Calculated properties

Within optB88-vdW//rev-vdW-DF2, the reaction AlF* + H* → Al* + HF* on Al-terminated NiAl(100) (remark: the same calculation in rev-vdW-DF2 missed its lab check; freeing the products takes more than this barrier; a much lower path may exist; probably too high; only an estimate, as no saddle converged; a reactant or product has no intact minimum) is found to have an activation barrier from the separately adsorbed reactants of 2.25 eV.
Within RPBE//r²SCAN+rVV10, 4H-SiC(000-1) with a full H monolayer on the surface C atoms, after 12.2 nm⁻² of the H have been replaced by I (0.98 nm² slab cell) (remark: a rebuilt layer, which a real surface needn't reach; on the hexagonally stacked one of this polytype's two terraces; r2SCAN+rVV10 missed its lab check on level shifts) is found to have a shift of the vacuum level from the unmodified surface (against the potential deep in the slab) of 1.83 eV.
Within DD-PBE0 on HSE06 geometries, As on Ga's site next to a vacancy of Ga in zinc-blende GaAs in F-43m (charge 0, spin 1/2, about C1 symmetry, nucleus: As with 3 Ga at 2.41 to 2.45 Å, 3.67 Å from the atom with the most spin) (remark: probably depends on the cell's size; the isotropic part lacks core polarization) is found to have an isotropic ⁷⁵As hyperfine coupling a of 102 MHz and an axial ⁷⁵As hyperfine coupling b (A∥ = a + 2b) of 18.5 MHz.
Within HSE06, Fe on Al's site in wurtzite AlN in P63mc (charge +1, spin 2, about C3v symmetry, nucleus: Al with 4 N at 1.87 to 1.95 Å, 3.12 Å from the atom with the most spin, mean of 3 alike) (remark: the isotropic part lacks core polarization) is found to have an isotropic ²⁷Al hyperfine coupling a of 4.99 MHz and an axial ²⁷Al hyperfine coupling b (A∥ = a + 2b) of 0.73 MHz.
An In atom (bonded to 4 O; to 5 O without the defect; 2.41 Å from the defect) at an O vacancy (charge +2; the missing O was bonded to 3 In; nearest metals In at 2.1 Å, In at 2.2 Å, In at 2.4 Å, Ga at 3.2 Å and In at 3.3 Å) in amorphous InGaZnO4 was studied in r2SCAN (remark: not checked against measurements; a learned potential made the glass; without the cell's charged background, about 0.2 eV higher per unit of positive charge; with the core hole its sign may differ), where its initial-state In 1s binding-energy shift (relative to its element's mean in the defect-free film) equals 0.53 eV and its initial-state In 1s binding-energy shift (relative to the same atom without the defect) equals 0.76 eV.
Within HISS, an N dangling bond (backed by two Si and one Ga) with added F near the interface of Si3N4 on the polar faces of Al0.25Ga0.75N (1.1 Å into the amorphous Si3N4 from interface 1, the metal face, (0001), of Al0.25Ga0.75N against Si3N4) (remark: one site in one model; the site was built around H, so may be tight; a lower structure may be missing; the passivant also bonds to other atoms; not checked against measurements) is found to have a binding energy (positive if bound) relative to a free F atom (Fermi level at the VBM of Al0.25Ga0.75N) of 0.93 eV.
One NO molecule in regular-density glassy SiO2 (structure created by bond switching) (at one cell's bottleneck, in a ring of 7 Si and 7 O atoms, centred 2.33 Å from the nearest atom of the undisturbed glass, closest contact N to O 2.56 Å) was studied in r²SCAN on r²SCAN+rVV10 geometries (remark: not checked against measurements; the glass is a bond-switching model; the search can miss sites where the gas takes an electron or reacts), where its barrier to permeation (highest point of the easiest path through the glass, relative to the free gas) equals 0.64 eV and its barrier to diffusion (highest point of the easiest path through the glass, relative to the lowest site) equals 0.76 eV.
An ordered monolayer of the carboxylic acid C9H18O2 (R-COOH → RCOO* + H*, R = octyl, H* on a surface anion) on pristine (101) face of TiO2 in the anatase structure (2-molecule cell, 3.45 molecules/nm²) was studied in optB88-vdW on rev-vdW-DF2 geometries (remark: this kind of calculation missed its lab check; such changes were mostly too negative), where its change in work function on coating (the step in the vacuum level, with no band bending) equals -1.23 eV.
a single Cl atom inserted into amorphous Ta75Si25 (in one cell, at the highest saddle of the easiest endless path, with nearby atoms Ta 2.31, Si 2.52, Ta 2.54, Ta 2.68, Ta 2.71 Å away, without zero-point energy) was studied in PBEsol on rescaled r²SCAN geometries (remark: not checked against measurements; a most stable site has a host atom moved to another place, and a lower one may have been missed; for H in metallic glasses such barriers are mostly above the measured ones; a learned potential made the glass), where its activation energy of diffusion equals 2.16 eV.
A phosphorus atom occupying an oxygen lattice site in ZnO was studied in DD-RSH-CAM (remark: a further charge may be stable; this method missed its lab check), where its highest stable charge equals 7 e and its lowest stable charge equals -1 e.
Within HSE06-D3(BJ)//r²SCAN+rVV10, a neutral Ge atom on Ga's site in clean GaAs(110) (1.35 nm² cell) (remark: r2SCAN+rVV10 missed its lab check) is found to have a segregation energy from the sixth atomic layer to the top atomic layer (negative if favourable) of -0.98 eV and a segregation energy from the sixth atomic layer to the third atomic layer (negative if favourable) of -0.19 eV.
Si-substituted InAlP2 (P-4m2, 3.12% of In atoms replaced, dopant density 3.4×10²⁰ cm⁻³) (atomically ordered alloy, neutral dopants on a regular lattice, r2SCAN cell of the dopant-free crystal, SOC off) was studied in TASK on r²SCAN geometries (remark: not checked against measurements), where its shift on doping of the lowest level into which the conduction band edge splits equals -0.108 eV, its spectral weight of the lowest level into which the conduction band edge splits equals 85 %, its shift on doping of the second-lowest level into which the conduction band edge splits equals 0.394 eV and its spectral weight of the second-lowest level into which the conduction band edge splits equals 13 %.